At the r²SCAN level, interstitial O near the interface of SiO2 on Si(111) (2.9 Å into the amorphous SiO2 from interface 1, bonded to 1 O + 1 Si at charge 0, bonded to 2 Si at charge -2) (remark: one site in one model; a metastable level in HSE06; the same calculation in HSE06 missed its lab check) shows a (0/-1) charge transition level above the Si VBM of 0.08 eV.